When W₂NiIr₃Co₂ (space group Pm, monoclinic) is calculated with AM05 (remark: doubtful: it includes the strain energy of another functional's geometry), the WIr₂Co–WNi₂Co mixing energy (Ama2 endmembers as reference) is 11.15 meV/atom.